Calculated properties

amorphous InGaO_x (In/Ga = 2/1), Ga atom (neighbours O at 1.83, 1.93, 2.03 and 2.11 Å; H at 1.62 Å; nearest metal In at 3.10 Å; 1.62 Å from the defect) at an O vacancy holding two H (charge 0; as two H on metals; the missing O was bonded to 3 In and 1 Ga; nearest metals Ga at 1.9 Å, In at 2.2 Å, In at 2.3 Å, In at 2.5 Å and In at 3.4 Å) by r²SCAN ΔSCF (remark: not checked against measurements; a learned potential made the glass) → Ga 2p BE shift vs. mean Ga BE of the defect-free film -0.19 eV
ScSi (Cmcm), Sc-rich by 0.2 at.% by PBEsol + transition-state theory with r²SCAN vibrations (remark: the same calculation in r2SCAN missed its lab check on diffusion in compounds; a lower path may exist) → Arrhenius activation energy of the a-axis mass-transport diffusion coefficient of complete formula units (not a tracer coefficient) at 300 °C 4.54 eV, lg(D∥a/(cm²/s)) for net, non-tracer transport of complete formula units, T = 100 °C -62.1, lg(D∥a/(cm²/s)) for net, non-tracer transport of complete formula units, T = 300 °C -40.8, lg(D∥a/(cm²/s)) for net, non-tracer transport of complete formula units, T = 400 °C -34.9
gas-phase DI channel e⁻ + SiFClBr → 2e⁻ + SiFBr⁺ + Cl by PBE0-D3(BJ)//ωB97X-D3(BJ) (remark: not checked against measurements) → 0 K thermochemical limit for the reaction 12.65 eV
CoSi2 (Fm-3m), random distribution of interstitial oxygen, defect-to-lattice-site ratio 12.1:100, frozen ions, orientationally averaged by LDA + Kubo-Greenwood on PBEsol geometries (remark: not checked against measurements) → residual electrical resistivity 185 μΩ·cm, residual electrical resistivity normalized by defect concentration 15 μΩ cm per % of sites
rutile TiO2–ZrO2 with (110) superlattice ordering, 3 and 1 cation planes in turn, stress-free, space group P1, the ideal rutile cell's axes a ≤ b by DFT (LDA) (remark: the same calculation in PBEsol on the r2SCAN+rVV10 structure missed its lab check; the rutile cell can't hold a distortion that may lower it; functionals give different space groups) → aa component of the electronic dielectric tensor 6.41, bb component of the electronic dielectric tensor 6.41, c-axis electronic dielectric constant 7.57
dried amorphous SiO2, with strained, exposed Si and 1.4 free OH per nm², surface O atom (bonded to Si, and to C of the adsorbate; 1.8 Å below the adsorbate-free surface's top heavy atom) beside reacted CoCp(CO)2 (inserted into a surface Si-O bond), coverage 0.69 per nm² by PBEsol ΔSCF on r²SCAN+rVV10 geometries (remark: its lab check passed, but had no case like this; one small patch, and a learned potential made the glass; the surface is metastable, as it has a lower form; other products may be lower) → binding energy Eb of the oxygen 1s level with respect to the vacuum level of the surface without adsorbates (calibrated to one measured line) 538.27 eV, O 1s relative binding energy (substrate line set to zero) 0.09 eV
zinc-blende Si0.5Ge0.5, Ta-on-Si substitution (TaSi), alloy with ordered site occupancies, energetically preferred defect structure taken separately for each charge by DFT-r2SCAN (remark: not checked against measurements) → (0/−1) defect level above the top of the valence band 0.39 eV, pressure coefficient of the (0/-1) transition level relative to the valence band maximum 1 meV/GPa, pressure dependence of the (0/-1) level depth below EC, d(EC − ET)/dP -18 meV/GPa
clean Si(001)-2×1, strained by +1.5% in its plane, reaction BH3(g) → BH2* + H* (dissociative adsorption) at the two atoms of one dimer (bare Si and bare Si), 2.44 nm² cell by RPBE//r²SCAN+rVV10 (remark: not checked against measurements) → adsorption energy of the reactant before it reacts (negative values mean binding) -1.69 eV, E_rxn (product vs. separated reactants) -1.65 eV
fluorinated (-111) surface of monoclinic HfO2 with 18.3 F atoms per nm², surface Hf atom (bonded to 5 F and 4 O; 2.1 Å below the surface's top heavy atom; one of 3 alike) by r²SCAN on r²SCAN+rVV10 geometries (remark: the surface is metastable, as it has a lower form) → ground-state QTAIM charge of Hf 2.75 e, Bader charge of Hf with the core hole (hole charge included) 2.94 e
ZrO2/SiO2 bilayer on (001) silicon, mean line of the regular O atoms inside the amorphous ZrO2 in a stack by PBEsol ΔSCF on HSE06 geometries (remark: one small model of the interface; includes this model's interface dipole) → O 1s binding energy minus its mean inside the amorphous SiO2 on the top side of the channel -1.51 eV
gaseous BMeCl, name: chloro(methyl)boron by ωB97M-V//ωB97X-D3(BJ) → adiabatic IP 6.53 eV
O2 as a molecular interstitial in an amorphous InGaZnO4 model obtained by cooling at 270 K ps⁻¹, void-adjacent site where it sits as triplet O2 in charge state 0, neither O bonded to a metal by DD-PBE0 (remark: a learned potential made the glass; not checked against measurements, and a related check on crystals missed; one site in one model) → (0/−2) defect level below the bottom of the conduction band 0.65 eV, (0/−1) defect level below the bottom of the conduction band 0.67 eV, (−1/−2) defect level below the bottom of the conduction band 0.63 eV
ferroelectric orthorhombic phase of HfO2 with 25% Zr on cation sites, the dopants filling neighbouring cation layers perpendicular to [100] one after another, Hf24Zr8O64 supercell, cell shape and volume relaxed to zero stress by DFT-HSE06 (remark: not checked against measurements) → BH 219 GPa, Hill shear modulus, GH 117 GPa
one added water molecule (whole or as two hydroxyls) in amorphous In-Ga-Zn oxide (In:Ga:Zn = 1:2:1), at a site beside a void where it rests at charge 0 as two hydroxyls, with O bonded to Ga at 1.92 Å, Ga at 2.03 Å, and O bonded to Ga at 1.92 Å, Ga at 2.03 Å by DFT-r2SCAN (remark: a learned potential made the glass; not checked against measurements, and a related check on crystals missed; one site in one model; includes a lasting rearrangement of the glass) → total energy of the two-hydroxyl configuration minus that of the molecular configuration -0.60 eV
amorphous In-Ga-Zn oxide (In:Ga:Zn = 2:1:1), O atom (bonded to 1 In and 2 Ga; 2.78 Å from the defect) at an O vacancy holding two H (charge 0; as two H on metals; the missing O was bonded to 1 In, 1 Ga and 2 Zn; nearest metals In at 1.9 Å, Ga at 2.0 Å, Zn at 2.1 Å, Zn at 2.2 Å and Zn at 3.6 Å) by LAK on r²SCAN geometries (remark: such values missed their lab check; a learned potential made the glass) → ¹⁷O quadrupole coupling C_Q (eQV_zz/h) 4.62 MHz
w-AlN:B with B at 8.33% of cation sites, located in every other (0001) cation plane, unstrained single-domain Al44B4N48 supercell by r²SCAN+rVV10 (remark: not checked against measurements) → stiffness coefficient C11 421 GPa, stiffness coefficient C12 145 GPa, stiffness coefficient C13 112 GPa, stiffness coefficient C33 399 GPa, stiffness coefficient C44 127 GPa
gas-phase dissociative electron attachment e⁻ + Se(tBu)Cl → Se(tBu) + Cl⁻ by r²SCAN-D4//ωB97X-D3(BJ) (remark: not checked against measurements) → 0 K thermochemical limit for the reaction -0.80 eV
transition state in the aqueous cleavage of the Si-Si bond of SiH2-Si on an edge of a ten-atom cage cut from silicon and capped with H, as on a (100) face (a cluster model of silicon) by HF, 3 further explicit waters, etchant at 1 mol/L, direct path with no adduct; at this point: Si-F forms, Si-Si breaks and 3 H transfers by B3LYP-D4/C-PCM → Si(central)–Si(leaving) bond length 3.451 angstrom, imaginary frequency magnitude 865 cm^-1, length of the partially formed Si-F bond 1.657 angstrom, angle of the bond being formed to the leaving-group bond 170 degrees
Os2Al3 (I4/mmm), r2SCAN lattice parameters and atomic positions by PBEsol + Boltzmann transport with a constant mean free path (remark: not checked against measurements) → transverse Lorentz-force magnetoresistance Δρ/ρ (mean over three axes, B × MFP = 100 T nm) 0.53 %, transverse Lorentz-force magnetoresistance Δρ/ρ (mean over three axes, B × MFP = 1000 T nm) 24 %, orbital Δρ∥/ρ0 averaged over three axes at Bℓ = 100 T·nm 0.13 %, orbital Δρ∥/ρ0 averaged over three axes at Bℓ = 1000 T·nm 6.9 %
adatom of O on free-standing monolayer WS2 (2H) under 2% biaxial compression by rev-vdW-DF2 (remark: not checked against measurements) → ΔHf(q = 0) vs O2 gas -0.39 eV
BN adsorbed on Si-terminated tetragonal WSi2(112) by rev-vdW-DF2 (remark: this method missed its lab check; the surface itself rearranges) → E_f [BH3(g)/NH3(g)/H2(g) reference] -0.57 eV
bare Ru(0001), surface Ru atom (bonded to H and 9 Ru, and to B of the adsorbate; level with the adsorbate-free surface's top heavy atom; one of 3 alike) beside intact adsorbed BH3, coverage 0.99 per nm² by r²SCAN on r²SCAN+rVV10 geometries → ground-state QTAIM charge of Ru 0.01 e, Bader charge of Ru with the core hole (hole charge included) -0.28 e
bare (111)-oriented iridium surface, N atom (bonded to O, and to 3 Ir of the surface) of intact adsorbed NO, θ = 0.98 nm⁻² by r²SCAN ΔSCF on r²SCAN+rVV10 geometries (remark: not checked against measurements) → N 1s CLS relative to N coordinated to 3 H in an isolated NH3 molecule, with the pre-adsorption surface work function added 0.58 eV, initial-state N 1s binding energy shift (vs. N bound to 3 H in gaseous NH3, work function of the adsorbate-free surface added) 6.07 eV, screening contribution to the N 1s binding energy shift with respect to N bound to 3 H in gaseous NH3, with the work function of the adsorbate-free surface added -5.49 eV
amorphous MoO3 with an OH density of 4.1 nm⁻², as a model of native Mo oxide, reaction MoCl5 → MoCl4* + Cl* at a full inhibitor layer of butanethiol (bound by BuSH + OH* → C4H9S* + H2O; 4.1 per nm²), less one molecule per cell,, cell footprint 1.46 nm² by optB88-vdW//r²SCAN+rVV10 (remark: not checked against measurements; a structure isn't fully relaxed; from a constrained structure, not a true saddle; may be too low, as electrons probably enter the slab's coarsely sampled conduction band; one patch of a glass that a learned potential made) → ΔE‡ relative to the separated reactants -0.42 eV, activation energy from the adsorbed state 0.69 eV, inhibitor-induced shift in transition-state energy (inhibited minus uninhibited surface, each at its best site) 0.46 eV